When Pt4PdNiGe3 in Pm is calculated with r2SCAN meta-GGA (remark: doubtful: it includes the strain energy of another functional's geometry), the energy of mixing from Pd2Pt4Ge3 and Ni2Pt4Ge3 in the Amm2 structure is 3.096 meV/atom.